According to rev-vdW-DF2, anti-CdI2-type OTi₂ has a density of states within about 0.4 eV of the Fermi energy of 0.421 states/eV per atom.